DFT results

Q: What does r²SCAN give for KH3PO3F (P21/c)?
A: The one-dimensional r.m.s. amplitude of vibration of potassium atoms at 0 K is 0.066 Å, the one-dimensional r.m.s. amplitude of vibration of hydrogen atoms at 0 K is 0.133 Å, the one-dimensional r.m.s. amplitude of vibration of phosphorus atoms at 0 K is 0.057 Å, the one-dimensional r.m.s. amplitude of vibration of oxygen atoms at 0 K is 0.075 Å and the one-dimensional r.m.s. amplitude of vibration of fluorine atoms at 0 K is 0.088 Å.